{"compound": "triclinic Y₆As₂Sb₃Bi", "space_group": "P-1, #2", "method": "r²SCAN", "lattice constant a [Å]": 4.303, "lattice constant b [Å]": 8.651, "lattice constant c [Å]": 9.641}
{"compound": "YScGa", "space_group": "P4/nmm", "system": "neutral Ga-on-Y antisite, 24-atom cell, from the pure elements", "method": "PBEsol", "formation energy [eV]": 0.97}
{"compound": "cubic LaFeF₆", "space_group": "Fm-3m, #225", "method": "PBEsol", "magnetic moment [μB/atom]": 0.62}
{"compound": "tetragonal CrAu₆In", "space_group": "P4/mmm, #123", "system": "Au(In)⁰ center, 32 atoms per supercell", "method": "HSE06", "remark": "not the ground state", "density of states within about 0.4 eV of the Fermi level [states/eV per atom]": 0.292, "spin polarisation near the Fermi level [%]": 1.37, "net spin moment of the cell [μB]": 17.9, "largest spin moment on one atom [μB]": 4.153}
{"compound": "Ti2AlC MAX phase", "space_group": "P63/mmc", "system": "Ge substituting for C, 1 in 8", "method": "HSE06", "density of states within about 0.4 eV of the Fermi level [states/eV per atom]": 0.301}
{"compound": "cubic Ti₃Ga₂N", "space_group": "P4₁32, #213", "system": "P(N) center, substituted fraction x = 1/4", "method": "optB88-vdW", "density of states within about 0.4 eV of the Fermi level [states/eV per atom]": 0.678}
{"compound": "tetragonal Cs₂CaCl₂I₂", "space_group": "I4/mmm, #139", "system": "(1 0 0)-oriented surface, film 5.4 angstroms in thickness", "method": "HSE06", "theoretical band gap [eV]": 4.97}
{"compound": "tetragonal Ti₂Ni₄CdGa", "space_group": "P4/mmm, #123", "system": "Al(Ga) center, substituted fraction x = 1/4", "method": "PBEsol", "density of states within about 0.4 eV of the Fermi level [states/eV per atom]": 0.952}